First-principles data

[HSE06] ordered Mg0.125Zn0.875Se (F-43m, no. 216), W atom occupying a Zn lattice site (W_Zn), ordered-alloy cell, site 4b, Se coordination number 4, mean interatomic distance to these Se atoms 2.47 Å: PL FWHM (300 K, hole capture, initial charge +1) = 0.37 eV
[r²SCAN] zinc-blende ZnSe, interstitial H (H_i), charge -1, C2v symmetry, local vibrational mode: the highest of 3, an asymmetric Zn-H-Zn stretch (remark: the structure may be metastable in r2SCAN): H→D isotope shift of the defect's harmonic vibrational frequency = -388.9 cm⁻¹, harmonic frequency ratio r = ω(H)/ω(D) for deuterium substitution of the defect's hydrogen = 1.410
[ωB97M-V//r2SCAN+rVV10] O3 adsorbed on zinc-blende ZnS(110) bearing a 1:1 H2S:top-Zn layer in which one third of the H2S is dissociated into SH and H, molecular adsorption, coverage 0.82 nm⁻² (remark: not checked against measurements; at best metastable, as a reacted form is lower in r2SCAN+rVV10): E_ads (negative for stable adsorption) = -0.06 eV
[r2SCAN+rVV10] clean (0001) face of α-phase Al2O3, band of the C-H stretch of CH3 bonded to N (the lower in wavenumber of 2 such; 4 modes per cell) at the reacting site after the step SiMe2(NMe2)2 → SiMe2(NMe2)* + NMe2*, computational cell 1.4 nm² in area (remark: such values missed their lab check in r2SCAN+rVV10; other bonds also changed, which the equation doesn't show; the product may have lower forms): position of the band's lowest-lying mode in the harmonic approximation = 2868 cm⁻¹, highest harmonic frequency in the band = 2913 cm⁻¹, ω_harm for an E-field along the surface normal = 2900 cm⁻¹, harmonic vibrational frequency (E ∥ surface) = 2876 cm⁻¹
[collision-limit rate theory on CCSD(T)//ωB97X-D3(BJ)] bimolecular gas-phase exchange Ta(CH3)2F3 + Al(CH3)3 → Ta(CH3)3F2 + Al(CH3)2F (remark: not checked against measurements; no saddle was found, and the real rate may be far lower): log10 of an upper bound on the high-pressure-limit rate coefficient in cm³ molecule⁻¹ s⁻¹ at 100 °C = -9.5, log10 of an upper bound on the high-pressure-limit rate coefficient in cm³ molecule⁻¹ s⁻¹ at 200 °C = -9.5, log10 of an upper bound on the high-pressure-limit rate coefficient in cm³ molecule⁻¹ s⁻¹ at 300 °C = -9.4, log10 of an upper bound on the high-pressure-limit rate coefficient in cm³ molecule⁻¹ s⁻¹ at 400 °C = -9.4
[r²SCAN] amorphous In-Zn oxide (In:Zn = 1:5), O atom (bonded to 2 In and 2 Zn; 3.65 Å from the defect) at an O vacancy holding two H (charge +2; as one H on metal and a hydroxyl; the missing O was bonded to 4 Zn; nearest metals Zn at 1.9 Å, Zn at 2.0 Å, Zn at 2.2 Å, Zn at 2.4 Å and Zn at 2.7 Å) (remark: not checked against measurements; a learned potential made the glass; without the cell's charged background, about 0.2 eV higher per unit of positive charge; with the core hole its sign may differ): initial-state O 1s core-level shift (CLS) from the mean O binding energy in the defect-free film = 0.52 eV, initial-state O 1s core-level shift (CLS) from the same atom's binding energy in the pristine structure = -0.01 eV
[LAK with a full core hole on r2SCAN geometries] amorphous In-Ga-Zn oxide (In:Ga:Zn = 4:1:1), O atom (neighbours Ga at 1.87 Å (which has 4 O), Ga at 1.98 Å (4 O), Zn at 2.05 Å (3 O), In at 2.18 Å (5 O); 2.54 Å from the defect) at an O vacancy (charge 0; the missing O was bonded to 2 In, 1 Ga and 1 Zn; nearest metals Zn at 1.7 Å, Ga at 1.7 Å, In at 2.4 Å, In at 2.4 Å and Ga at 3.3 Å) (remark: such values missed their lab check; a learned potential made the glass): chemical shift of the O K absorption edge onset vs. the same atom with the defect absent = -0.41 eV, O K-edge XAS centroid shift vs. the same atom in the defect-free structure = -0.08 eV
[TASK on r2SCAN geometries] InGaZnO4 in the R3m structure with 6.25% Br occupancy of the O positions (dopant density 3.1×10²¹ cm⁻³), Ga and Zn in different layers, q = 0 dopant with periodic images, nearest neighbors 1 Ga and 3 Zn, r2SCAN lattice of the undoped host, site point group 3m, no SOC (remark: the same calculation in HSE06 missed its lab check; the structure may be peculiar to so small a cell; the mass is rough, as the band is strongly mixed): conduction-electron optical mass m_opt = 0.710 m₀, plasma energy E_p without background dielectric screening = 2.44 eV
[r²SCAN] SiC (F-43m, no. 216), substitutional P on the C site at a perfect screw dislocation, Burgers vector 1/2⟨110⟩, line along ⟨110⟩, core structure: glide set, reconstructed with a double period, one defect per 12.3 Å of line (remark: this method missed its lab check in Si): binding energy to the dislocation (positive = attractive) at a Fermi level 0.28 eV above the VBM = 1.43 eV, binding energy to the dislocation (positive = attractive) at a Fermi level 1.72 eV above the VBM = 1.43 eV
[LC-ωPBE-D3(BJ)/SMD//B3LYP-D4 with no outer waters] aqueous-phase ligand substitution step [SiO2(OH)2]²⁻ + C7H6O3 ⇄ [SiO(C7H4O3)(OH)2]²⁻ + H2O, ligand, in any protonation state: salicylate (remark: not checked against measurements, and ωB97M-V/SMD's mean absolute error on binding constants is 9.3 log units): decimal logarithm of the equilibrium constant K at 25 °C = 13.4
[RPBE on r2SCAN geometries] Pd2Si (P-62m, no. 189), vacancy-mediated migration of Pt, substitutional on the Pd site, paired with V_Pd (remark: not checked against measurements; activation energies built on it missed their lab check): energy barrier for migration parallel to [001] = 0.96 eV, upper bound on the migration barrier for three-dimensional diffusion = 1.16 eV, highest saddle-point energy for solute jumps, relative to the most stable solute–vacancy pair = 0.93 eV
[r2SCAN ΔSCF on HSE06 geometries] GaN(0001) with an overlayer of HfO2, Ga atom (bonded to 3 N at 1.92 to 1.95 Å and 1 O at 1.97 Å; 4.0 Å from the defect's centre; 0.9 Å into the GaN from the interface at the Ga face (0001) of GaN) at an O vacancy (charge +2; 2.5 Å into the amorphous HfO2 from the interface at the Ga face (0001) of GaN) in a stack (remark: atoms' shifts narrowly missed their lab check; one small model of the interface): XPS binding-energy shift of Ga 2p from the same atom's defect-free value = 0.60 eV